First-principles data

At the HSE06 on r²SCAN+rVV10 geometries level, calcium- and zirconium-codoped wurtzite Al0.75Sc0.25N, with 8.33% and 8.33% of cation sites occupied, respectively (stress-free, one quasi-random Al28Sc12Zr4Ca4N48 cell, uniform polarization reversal through the layered hexagonal structure) (remark: not checked against measurements) shows an energy barrier to polarisation reversal, ΔE_b of 79.8 meV per formula unit.
At the r2SCAN meta-GGA level, HfO2:(Y,Nb) in the polar Pca2₁ phase, on 6.25% and 6.25% of cation sites respectively ((001) film at +2% biaxial strain, one quasi-random Hf28Y2Nb2O64 cell, uniform polarization reversal with the polar and spacer layers swapping roles) (remark: not checked against measurements) shows an energy barrier to polarisation reversal, ΔE_b of 6.0 meV per formula unit, an energy of the polarization-reversed state with respect to the starting state, for a fixed dopant arrangement of -1.6 meV per formula unit and a P_sp (half the switching charge along c) of 42.1 μC cm⁻².
At the DFT (PBEsol) level, ZrO2:(La,Mo) in the polar Pca2₁ phase, on 6.25% and 3.12% of cation sites respectively (stress-free, one quasi-random Zr29La2MoO64 cell, uniform polarization reversal with the polar and spacer layers swapping roles) (remark: not checked against measurements) shows an energy barrier to polarisation reversal, ΔE_b of 26.7 meV per formula unit, an energy of the polarization-reversed state with respect to the starting state, for a fixed dopant arrangement of 3.9 meV per formula unit and a P_sp (half the switching charge along c) of 51.6 μC cm⁻².
At the r²SCAN+rVV10 level, polar orthorhombic (Pca21) Hf0.5Zr0.5O2 with La on 6.25% of the cation sites and Ta on 6.25% of the cation sites ((001) film at +2% biaxial strain, one quasi-random Hf14Zr14La2Ta2O64 cell, uniform polarization reversal with oxygen crossing the cation planes, through Pbcm) (remark: not checked against measurements) shows an energy barrier to polarisation reversal, ΔE_b of 151.9 meV per formula unit, an energy of the polarization-reversed state with respect to the starting state, for a fixed dopant arrangement of 0.6 meV per formula unit and a P_sp (half the switching charge along c) of 72.3 μC cm⁻².